{"compound": "SiC: 4H-SiC with 3 O added, structure e896e4", "method": "PBEsol", "energy from the start [eV]": -0.14}
{"compound": "Si: silicon with 2 C and 1 Ni added, and 1 Si removed, structure 9525a4", "method": "PBEsol", "energy from the start [eV]": -0.83}
{"compound": "GaN: GaN with 2 C and 1 Si added, and 1 Ga and 1 N removed, in charge state +2, structure 0b7c1b", "method": "r2SCAN", "energy from the start [eV]": -1.69}
{"compound": "HfO2: monoclinic HfO2 with 1 C, 1 N and 1 H added, and 1 O removed, structure a4e606", "method": "PBEsol", "energy from the start [eV]": -0.87}
{"compound": "Cu: the Cu(111) surface with 1 O and 1 Si added, structure 59f825", "method": "r2SCAN", "energy from the start [eV]": -0.19}
{"compound": "SiO2: α-quartz with 3 O added, in charge state −2, structure 138e6a", "method": "r2SCAN", "energy from the start [eV]": -0.59}
{"compound": "InAs: the InAs(110) surface with 1 O and 1 Si added, structure 289dc5", "method": "PBEsol", "energy from the start [eV]": 0.26}
{"compound": "Ge: germanium with 1 B and 1 N added, and 3 Ge removed, in charge state −1, structure b1a254", "method": "PBEsol", "energy from the start [eV]": -0.10}
{"compound": "MgO: MgO with 2 B, 1 C and 1 O added, and 2 Mg removed, in charge state +1, structure 60d76f", "method": "PBEsol", "energy from the start [eV]": -3.58}
{"compound": "Al2O3: α-Al2O3 with 1 C, 1 Mg and 2 H added, and 2 Al removed, in charge state +2, structure 45a625", "method": "PBEsol", "energy from the start [eV]": -0.29}
{"compound": "ZrO2: monoclinic ZrO2 with 1 H added, in charge state +1, structure 64a1bb", "method": "r2SCAN", "energy from the start [eV]": -0.61}
{"compound": "MoS2: monolayer MoS2 with 1 C and 1 H added, and 3 S removed, structure 7f2543", "method": "r2SCAN", "energy from the start [eV]": -0.38}